Calculated properties

MnAlB [No. 65], same cell size and shape as MnGaB
functional: r2SCAN
mean distance to the nearest neighbour: 2.040 Å
mean distance from the Al site to its 10 nearest neighbours: 2.655 Å

K2OsO2F4 [No. 12]
functional: HSE06
remark: doubtful: two programs disagree under PBEsol
mean distance to the nearest neighbour: 2.092 Å
lattice constant a: 9.856 Å
lattice constant b: 6.018 Å
lattice constant c: 4.730 Å
mean distance from the Os site to its 2 nearest neighbours: 1.730 Å

Hg2SiGe2 [No. 8], same cell size and shape as Sn2SiGe2
functional: r2SCAN
mean distance to the nearest neighbour: 2.469 Å
mean distance from the Hg site to its 4 nearest neighbours: 2.801 Å

C10H14O4Pt [No. 2], ε_biax = -2.4% in the (001) plane, all other strains zero
functional: HSE06+D3
mean distance to the nearest neighbour: 1.170 Å
shortest distance from Pt to its first shell of neighbours: 1.975 Å
longest distance from Pt to its first shell of neighbours: 1.981 Å

Al5PAs2Sb2 [No. 119], same cell size and shape as Ga5PAs2Sb2
functional: r2SCAN
mean distance to the nearest neighbour: 2.487 Å
mean distance from the Al site to its 4 nearest neighbours: 2.520 Å

CaIn2BaCl6 [No. 146], same cell size and shape as CaIn2PbCl6
functional: HSE06
mean distance to the nearest neighbour: 2.837 Å
mean distance from the Ba site to its 6 nearest neighbours: 3.016 Å

CsS3Br [No. 160], same cell size and shape as CsS3Cl
functional: PBEsol
mean distance to the nearest neighbour: 2.545 Å

NaBiHf2O6 [No. 12], same cell size and shape as NaBiTi2O6
functional: HSE06
mean distance to the nearest neighbour: 2.017 Å
mean distance from the Hf site to its 5 nearest neighbours: 2.017 Å

Sr2Mo2CP2 [No. 12], same cell size and shape as Sr2Mn2CP2
functional: r2SCAN
mean distance to the nearest neighbour: 2.292 Å
mean distance from the Mo site to its first shell of neighbours: 1.914 Å

Nb5Pb [Cmmm], +1% biaxial strain in the (010) plane, other dimensions held
functional: r2SCAN
mean distance to the nearest neighbour: 2.856 Å
shortest distance from Pb to its first shell of neighbours: 2.950 Å
longest distance from Pb to its first shell of neighbours: 3.533 Å

SnS2, ultrathin sheet, both in-plane lattice constants changed by +2.4%
functional: r2SCAN
mean distance to the nearest neighbour: 2.599 Å
height between the outermost atoms: 2.864 Å
shortest distance from Sn to its first shell of neighbours: 2.599 Å
longest distance from Sn to its first shell of neighbours: 2.599 Å

HfZr [No. 187], ε_biax = +3% in the (0001) plane, all other strains zero
functional: r2SCAN
mean distance to the nearest neighbour: 3.187 Å
shortest distance from Zr to its first shell of neighbours: 3.187 Å
longest distance from Zr to its first shell of neighbours: 3.315 Å

TiPtGe [No. 11], same cell size and shape as VPtGe
functional: r2SCAN
mean distance to the nearest neighbour: 2.531 Å
mean distance from the Ti site to its 12 nearest neighbours: 2.720 Å

Au5Ge [No. 12], same cell size and shape as Pt5Ge
functional: PBEsol
mean distance to the nearest neighbour: 2.699 Å
mean distance from the Au site to its first shell of neighbours: 2.821 Å

Sc2AuIn3 [No. 156]
functional: PBEsol
mean distance to the nearest neighbour: 2.827 Å
lattice constant a: 4.618 Å
lattice constant c: 7.046 Å
mean distance from the In site to its first shell of neighbours: 3.003 Å

In2SbAs [No. 115], +1% axial strain along [110] at fixed cross-section
functional: r2SCAN
mean distance to the nearest neighbour: 2.739 Å
shortest distance from Sb to its first shell of neighbours: 2.819 Å
longest distance from Sb to its first shell of neighbours: 2.821 Å